{"compound": "CaB₆ (calcium boride)", "space_group": "Pm-3m", "system": "uniaxial strain ε = -0.75% along [001]", "method": "r2SCAN+D3(BJ)", "energy relative to the unstrained structure [meV per atom]": 0.814, "stress along the uniaxial loading direction (positive for tension) [GPa]": -3.343}
{"compound": "Zn5S3Te2", "space_group": "R3m", "system": "-1% uniaxial strain along [11-20]", "method": "LDA", "energy relative to the unstrained structure [meV per atom]": 0.604, "stress along the uniaxial loading direction (positive for tension) [GPa]": -0.884}
{"compound": "hawleyite (cadmium monosulfide)", "system": "(110) plane strained biaxially by -0.5%", "method": "PET-OMAD-S (machine-learned potential)", "energy relative to the unstrained structure [meV per atom]": 0.306, "⟨σ∥⟩ (tension positive) [GPa]": -0.409}
{"compound": "PdSe2O5", "space_group": "C2/c", "system": "-3% biaxial strain in the (010) plane", "method": "rev-vdW-DF2", "energy relative to the unstrained structure [meV per atom]": 5.134, "⟨σ∥⟩ (tension positive) [GPa]": -1.748}
{"compound": "Cu₅AgCl₆", "space_group": "P3m1", "system": "uniaxial strain ε = -1.5% along [11-20]", "method": "LDA", "energy relative to the unstrained structure [meV per atom]": 0.390, "stress along the uniaxial loading direction (positive for tension) [GPa]": -0.376}
{"compound": "Ir₃RuO₈", "space_group": "C2/m", "system": "shear strain of +4.5% between the [001] and [100] directions", "method": "PET-MAD-S 1.6 (machine-learned potential)", "energy relative to the unstrained structure [meV per atom]": 15.18, "tangential stress [GPa]": 10.22}
{"compound": "rock-salt CaSe", "space_group": "Fm-3m", "system": "+3.38% shear strain between [001] and [110]", "method": "r²SCAN", "energy relative to the unstrained structure [meV per atom]": 2.745, "tangential stress [GPa]": 1.003}
{"compound": "Ni₂PdSi₃", "space_group": "P4mm", "system": "+2% strain along [100], no Poisson relaxation", "method": "MACE-MPA-0 (machine-learned potential)", "energy relative to the unstrained structure [meV per atom]": 2.622, "stress along the uniaxial loading direction (positive for tension) [GPa]": 3.322}